Relaxed structures from a DFT study of P on Si's site next to Ti on Hf's site in HfSiO4 (I41/amd)

They can include metastable forms, forms that only their symmetry keeps from distorting, and reference structures, such as a clean host or a free molecule. Many lattices were held, and may come from another functional. Learned potentials proposed many of the starting structures, and made any amorphous part.

A supercell with the defect (15 Hf, 64 O, 1 P, 15 Si and 1 Ti atoms, charge -3, net moment 2 μB), relaxed in r2SCAN:
96
Lattice="-6.5812 -6.5812 -5.9708 -6.5812 6.5812 5.9708 -6.5812 6.5812 -5.9708" pbc="T T T"
O -13.075 0.394 -10.75
Si -13.135 1.633 -9.712
O -14.351 1.605 -8.65
O -11.939 1.667 -8.608
Hf -9.873 1.74 -8.178
O -9.858 -2.811 -7.837
O -9.868 -0.379 -7.755
O -16.436 3.748 -7.684
O -9.863 3.796 -7.744
O -13.182 3.71 -7.136
Si -9.868 -1.651 -6.724
Hf -13.182 1.638 -6.721
Si -16.444 4.987 -6.67
Si -9.851 5.175 -6.69
O -11.102 1.667 -6.283
O -8.66 1.666 -6.291
O -8.649 -1.655 -5.641
O -11.093 -1.646 -5.648
O -11.106 4.834 -5.626
O -8.619 4.803 -5.612
O -17.673 4.998 -5.619
O -15.213 5.027 -5.622
Hf -6.591 -1.661 -5.221
Si -9.881 1.635 -5.217
Hf -13.147 4.914 -5.216
Hf -6.579 4.915 -5.213
O -6.518 -3.725 -4.8
O -13.194 0.429 -4.804
O -6.603 0.423 -4.822
O -13.201 2.845 -4.795
O -6.588 2.843 -4.815
O -13.152 6.993 -4.81
O -9.881 0.422 -4.157
O -9.915 6.981 -4.161
O -9.885 2.837 -4.125
O -16.456 7.027 -4.124
Hf -9.871 -1.746 -3.712
Si -13.202 1.633 -3.7
Si -6.629 1.631 -3.734
Hf -16.444 4.932 -3.693
Hf -9.87 4.876 -3.714
Si -13.162 8.216 -3.747
O -5.381 -1.672 -3.346
O -7.787 -1.635 -3.304
O -14.36 4.947 -3.314
O -11.945 4.901 -3.297
O -7.791 4.919 -3.294
O -5.369 4.912 -3.306
O -11.942 1.632 -2.668
O -7.856 1.633 -2.672
O -14.382 8.241 -2.668
O -11.975 8.184 -2.658
O -14.354 1.639 -2.58
O -5.473 1.649 -2.632
Ti -3.391 1.666 -2.473
Hf -9.874 8.323 -2.376
Si -6.568 -1.658 -2.243
Hf -9.891 1.62 -2.238
Si -13.164 4.923 -2.229
Si -6.571 4.922 -2.227
O -3.281 -0.454 -2.067
O -9.872 6.151 -1.867
O -9.875 -0.41 -1.8
O -9.87 3.716 -1.823
O -6.545 -0.45 -1.161
O -13.172 6.143 -1.165
O -6.56 6.144 -1.162
O -13.134 10.289 -1.174
O -13.167 3.716 -1.148
O -6.579 3.714 -1.149
Hf -6.528 1.633 -0.764
Si -9.87 4.96 -0.769
Hf -13.153 8.22 -0.76
Hf -13.199 1.635 -0.748
O -8.646 8.245 -0.4
O -11.112 8.269 -0.389
O -11.081 1.642 -0.33
O -8.637 1.641 -0.316
O -4.457 1.561 -0.281
O -1.964 1.577 -0.016
P -3.235 0.718 0.241
O -11.101 4.924 0.286
O -8.638 4.925 0.287
Si -9.875 8.262 0.66
Si -9.864 1.644 0.754
Hf -6.565 4.929 0.752
O -6.563 2.85 1.153
O -9.893 6.988 1.629
O -9.837 9.52 1.67
O -9.871 2.869 1.826
O -3.324 2.924 1.984
Hf -9.871 4.971 2.217
O -7.774 4.892 2.621
O -5.37 4.967 2.668
Si -6.59 4.926 3.729
O -6.619 6.126 4.823

A supercell with the defect (15 Hf, 64 O, 1 P, 15 Si and 1 Ti atoms, charge -3, net moment 2 μB), relaxed in HSE06:
96
Lattice="-6.5812 -6.5812 -5.9708 -6.5812 6.5812 5.9708 -6.5812 6.5812 -5.9708" pbc="T T T"
O -13.078 0.397 -10.752
Si -13.137 1.634 -9.713
O -14.348 1.608 -8.648
O -11.943 1.668 -8.608
Hf -9.873 1.74 -8.179
O -9.861 -2.797 -7.842
O -9.869 -0.376 -7.756
O -16.439 3.751 -7.683
O -9.864 3.792 -7.743
O -13.181 3.713 -7.135
Si -9.869 -1.645 -6.724
Hf -13.182 1.639 -6.722
Si -16.445 4.987 -6.667
Si -9.853 5.168 -6.688
O -11.098 1.666 -6.286
O -8.661 1.665 -6.294
O -8.652 -1.653 -5.64
O -11.09 -1.646 -5.645
O -11.106 4.834 -5.622
O -8.619 4.808 -5.609
O -17.671 4.998 -5.616
O -15.215 5.025 -5.621
Hf -6.591 -1.66 -5.221
Si -9.879 1.636 -5.218
Hf -13.147 4.915 -5.215
Hf -6.579 4.917 -5.212
O -6.528 -3.727 -4.804
O -13.186 0.432 -4.808
O -6.602 0.427 -4.824
O -13.195 2.844 -4.799
O -6.589 2.842 -4.818
O -13.155 6.996 -4.811
O -9.88 0.428 -4.153
O -9.912 6.979 -4.161
O -9.883 2.837 -4.125
O -16.454 7.029 -4.123
Hf -9.871 -1.749 -3.711
Si -13.191 1.635 -3.704
Si -6.631 1.633 -3.734
Hf -16.445 4.93 -3.693
Hf -9.87 4.874 -3.711
Si -13.163 8.217 -3.748
O -5.384 -1.67 -3.348
O -7.785 -1.635 -3.307
O -14.358 4.947 -3.316
O -11.949 4.902 -3.298
O -7.788 4.917 -3.295
O -5.372 4.916 -3.309
O -11.936 1.634 -2.668
O -7.856 1.633 -2.671
O -14.378 8.243 -2.665
O -11.977 8.188 -2.659
O -14.338 1.642 -2.582
O -5.483 1.651 -2.626
Ti -3.387 1.67 -2.478
Hf -9.874 8.327 -2.377
Si -6.568 -1.657 -2.243
Hf -9.89 1.618 -2.238
Si -13.165 4.924 -2.228
Si -6.571 4.923 -2.227
O -3.275 -0.465 -2.063
O -9.872 6.143 -1.87
O -9.875 -0.412 -1.799
O -9.871 3.716 -1.825
O -6.549 -0.452 -1.158
O -13.172 6.142 -1.163
O -6.561 6.142 -1.159
O -13.137 10.293 -1.172
O -13.168 3.719 -1.146
O -6.577 3.717 -1.147
Hf -13.204 1.634 -0.751
Hf -6.528 1.632 -0.765
Si -9.87 4.957 -0.768
Hf -13.151 8.221 -0.761
O -8.646 8.244 -0.403
O -11.109 8.265 -0.394
O -11.08 1.643 -0.33
O -8.641 1.641 -0.318
O -4.457 1.552 -0.276
O -1.968 1.556 -0.03
P -3.24 0.707 0.242
O -11.1 4.922 0.288
O -8.641 4.923 0.289
Si -9.874 8.26 0.657
Si -9.865 1.644 0.754
Hf -6.565 4.93 0.751
O -6.566 2.847 1.149
O -9.893 6.986 1.624
O -9.84 9.522 1.66
O -9.872 2.867 1.829
O -3.319 2.928 1.997
Hf -9.87 4.974 2.221
O -7.77 4.897 2.619
O -5.373 4.962 2.664
Si -6.589 4.927 3.728
O -6.613 6.125 4.823

A supercell with the defect (15 Hf, 64 O, 1 P, 15 Si and 1 Ti atoms, charge -3, net moment 2 μB), relaxed in PBEsol:
96
Lattice="-6.5812 -6.5812 -5.9708 -6.5812 6.5812 5.9708 -6.5812 6.5812 -5.9708" pbc="T T T"
O -13.061 0.393 -10.756
Si -13.132 1.635 -9.71
O -14.354 1.608 -8.642
O -11.938 1.668 -8.593
Hf -9.872 1.735 -8.176
O -9.87 -2.842 -7.846
O -9.868 -0.394 -7.768
O -9.86 3.807 -7.76
O -16.437 3.741 -7.696
O -13.183 3.709 -7.124
Si -9.873 -1.67 -6.728
Hf -13.18 1.64 -6.718
Si -16.445 4.984 -6.671
Si -9.854 5.179 -6.696
O -11.103 1.666 -6.29
O -8.658 1.664 -6.301
O -11.097 -1.651 -5.639
O -8.651 -1.669 -5.635
O -11.105 4.836 -5.618
O -8.621 4.801 -5.605
O -17.673 4.986 -5.606
O -15.212 5.023 -5.612
Hf -6.595 -1.66 -5.221
Si -9.879 1.631 -5.214
Hf -13.147 4.914 -5.215
Hf -6.582 4.916 -5.212
O -6.503 -3.719 -4.806
O -13.201 0.429 -4.811
O -6.604 0.421 -4.83
O -13.21 2.847 -4.799
O -6.588 2.845 -4.823
O -13.144 6.995 -4.821
O -9.918 6.981 -4.159
O -9.878 0.415 -4.146
O -9.883 2.837 -4.115
O -16.456 7.025 -4.112
Hf -9.875 -1.755 -3.713
Si -13.22 1.634 -3.693
Si -6.623 1.632 -3.731
Hf -16.447 4.933 -3.693
Hf -9.872 4.881 -3.719
Si -13.161 8.218 -3.745
O -5.383 -1.672 -3.357
O -7.794 -1.637 -3.314
O -14.364 4.948 -3.322
O -11.945 4.903 -3.308
O -7.795 4.923 -3.303
O -5.369 4.909 -3.315
O -11.955 1.631 -2.653
O -7.845 1.632 -2.653
O -14.383 8.242 -2.659
O -14.384 1.636 -2.566
O -5.451 1.648 -2.629
O -11.973 8.183 -2.644
Ti -3.396 1.658 -2.48
Hf -9.874 8.32 -2.376
Si -6.57 -1.657 -2.242
Hf -9.892 1.62 -2.239
Si -13.165 4.924 -2.228
Si -6.573 4.924 -2.227
O -3.322 -0.43 -2.074
O -9.873 6.158 -1.879
O -9.879 -0.413 -1.81
O -9.873 3.717 -1.83
O -6.544 -0.447 -1.151
O -13.174 6.146 -1.154
O -6.56 6.148 -1.151
O -13.136 10.289 -1.164
O -13.165 3.715 -1.139
O -6.58 3.713 -1.14
Hf -6.526 1.635 -0.763
Si -9.871 4.964 -0.77
Hf -13.155 8.221 -0.758
Hf -13.192 1.637 -0.742
O -8.645 8.247 -0.407
O -11.113 8.267 -0.387
O -11.08 1.64 -0.339
O -8.632 1.639 -0.324
O -4.444 1.575 -0.313
O -1.942 1.597 0.007
P -3.22 0.722 0.231
O -11.102 4.937 0.299
O -8.638 4.93 0.297
Si -9.871 8.264 0.665
Si -9.861 1.643 0.755
Hf -6.568 4.933 0.753
O -6.561 2.854 1.145
O -9.878 6.996 1.659
O -9.826 9.512 1.702
O -9.872 2.871 1.835
O -3.334 2.913 1.977
Hf -9.877 4.968 2.216
O -7.784 4.901 2.616
O -5.374 4.97 2.658
Si -6.595 4.93 3.731
O -6.624 6.131 4.836

A supercell with the defect (15 Hf, 64 O, 1 P, 15 Si and 1 Ti atoms, charge -3, net moment 2 μB), relaxed in RPBE:
96
Lattice="-6.5812 -6.5812 -5.9708 -6.5812 6.5812 5.9708 -6.5812 6.5812 -5.9708" pbc="T T T"
O -13.058 0.389 -10.748
Si -13.13 1.634 -9.711
O -14.358 1.606 -8.656
O -11.935 1.665 -8.601
Hf -9.873 1.736 -8.176
O -9.859 -2.843 -7.833
O -9.868 -0.387 -7.755
O -16.432 3.738 -7.689
O -9.86 3.796 -7.749
O -13.185 3.705 -7.135
Si -9.87 -1.668 -6.727
Hf -13.184 1.638 -6.718
Si -16.443 4.984 -6.672
Si -9.85 5.175 -6.697
O -11.109 1.666 -6.278
O -8.656 1.663 -6.291
O -11.101 -1.652 -5.65
O -8.647 -1.669 -5.642
O -11.107 4.835 -5.633
O -8.616 4.793 -5.617
O -17.677 4.988 -5.62
O -15.207 5.031 -5.624
Hf -6.594 -1.66 -5.221
Si -9.881 1.629 -5.214
Hf -13.146 4.915 -5.216
Hf -6.579 4.916 -5.213
O -6.494 -3.715 -4.795
O -13.207 0.426 -4.801
O -6.601 0.418 -4.82
O -6.589 2.849 -4.814
O -13.214 2.851 -4.788
O -13.146 6.991 -4.812
O -9.88 0.408 -4.157
O -9.918 6.978 -4.164
O -9.886 2.839 -4.125
O -16.459 7.019 -4.122
Hf -9.875 -1.756 -3.715
Si -13.221 1.633 -3.693
Si -6.623 1.632 -3.732
Hf -16.445 4.93 -3.69
Hf -9.87 4.883 -3.719
Si -13.162 8.216 -3.746
O -5.378 -1.674 -3.346
O -7.796 -1.636 -3.304
O -11.941 4.903 -3.299
O -7.797 4.928 -3.295
O -5.363 4.904 -3.305
O -14.366 4.952 -3.313
O -11.951 1.631 -2.666
O -7.851 1.631 -2.665
O -14.389 8.24 -2.67
O -11.972 8.174 -2.652
O -14.384 1.635 -2.571
O -5.45 1.652 -2.637
Ti -3.393 1.653 -2.459
Hf -9.876 8.321 -2.381
Si -6.569 -1.658 -2.243
Hf -9.893 1.62 -2.24
Si -13.164 4.924 -2.229
Si -6.572 4.923 -2.227
O -3.309 -0.439 -2.069
O -9.874 6.163 -1.868
O -9.878 -0.41 -1.803
O -9.87 3.713 -1.822
O -6.541 -0.443 -1.162
O -13.165 3.71 -1.151
O -6.584 3.709 -1.15
O -13.176 6.149 -1.163
O -6.558 6.151 -1.162
O -13.13 10.285 -1.176
Hf -6.522 1.635 -0.763
Si -9.87 4.964 -0.771
Hf -13.154 8.22 -0.758
Hf -13.195 1.638 -0.744
O -8.643 8.24 -0.4
O -11.117 8.271 -0.379
O -11.083 1.64 -0.332
O -8.627 1.639 -0.314
O -4.45 1.589 -0.292
O -1.943 1.627 0.027
P -3.216 0.729 0.225
O -11.106 4.933 0.286
O -8.634 4.928 0.287
Si -9.872 8.263 0.666
Si -9.861 1.64 0.753
Hf -6.567 4.932 0.753
O -6.558 2.858 1.157
O -9.888 6.99 1.645
O -9.821 9.519 1.686
O -9.873 2.872 1.824
O -3.347 2.913 1.962
Hf -9.876 4.967 2.213
O -7.786 4.892 2.624
O -5.369 4.98 2.669
Si -6.595 4.93 3.73
O -6.633 6.134 4.827
